Simulation summary

| compound | system | method | remark | mean length of the bonds involved in the stretch [Å] |
|---|---|---|---|---|
| α-cristobalite SiO2(101) with 4.9 single silanols per nm² | band of the O-H stretch of hydrogen-bonded OH bonded to Hf and Si (mixed with the O-H stretch of hydrogen-bonded OH bonded to Si; one mode per cell) at the reacting site after the step O-HfI3* + H2O → O-HfI2(OH)* + HI (earlier: HfI4 binds at O-H and loses I as HI), 1.6 nm² cell | DFT-PBEsol | the product may have lower forms | 1.011 |